Simulation summary

Ag2PbS2Te [Imm2] | PET-OMat-S (machine-learned potential) | energy of formation -0.09 eV/atom
Ca2CoNi2 [C2/m] | HSE06 (remark: not the ground state) | energy of formation -0.08 eV/atom
SrLaN4 [C2] | HSE06 (remark: doubtful: it includes the strain energy of another functional's geometry) | energy of formation -0.56 eV/atom
Pd3PtNi4Ge2Si2 [I4mm] | r²SCAN+rVV10 | energy of formation -0.55 eV/atom
NbGa [Cmcm] | HSE06 | energy of formation -0.44 eV/atom
Cs2CdTe2 [Ibam] | PET-MAD-S 1.6 (machine-learned potential) | energy of formation -1.13 eV/atom
ZnAs2Te [R3m] | rev-vdW-DF2 | energy of formation -0.07 eV/atom
CuSn [P21/m] | HSE06 | energy of formation 0.04 eV/atom